Computed values

optB86b-vdW gives Cd2Rb2SSe2 [C2/m] a mean electron mass of 0.20 m_e. r²SCAN+rVV10 gives Ba10SbP7 [C2] a mean electron mass of 1.19 m_e. DFT-LDA predicts that K2TeSe3 [Cc] (remark: doubtful) has a mean electron mass of 0.87 m_e. r²SCAN gives NbNa2RbO4 [I-42m] a mean electron mass of 0.66 m_e. PBEsol+D3(BJ) predicts that CaCsBrCl2 [P4/mbm] has a mean electron mass of 0.66 m_e. r²SCAN gives MgSbS2Br [C2/m] (remark: doubtful) a mean electron mass of 0.44 m_e. r²SCAN gives Sr2NaAsO [P4/mmm] a mean electron mass of 0.24 m_e. GGA-PBEsol predicts that CaH4O2BrCl [Cm] has a mean electron mass of 0.45 m_e. GGA-PBEsol predicts that KNaSnF6 [P312] has a mean electron mass of 0.77 m_e. HSE06+D3(BJ) predicts that Hf4TiS6Se4 [P3m1] has a mean electron mass of 0.94 m_e. TASK predicts that Be4CsP3 [P4/mmm] has a mean electron mass of 0.29 m_e. r²SCAN gives Be2LiKAs2 [P-3m1] a mean electron mass of 0.53 m_e. r²SCAN+D3(BJ)-ATM gives ScSb3Se4S2 [Pm] a mean electron mass of 0.34 m_e. r²SCAN predicts that Mg2BeZnSe4 [I-42m] has a mean electron mass of 0.21 m_e. HISS predicts that Bi4Pd4Zr3 [I-42m] has a mean electron mass of 0.26 m_e. r²SCAN+SOC predicts that NaBr3 (sodium tribromide) [P-1] (remark: doubtful) has a mean electron mass of 0.36 m_e.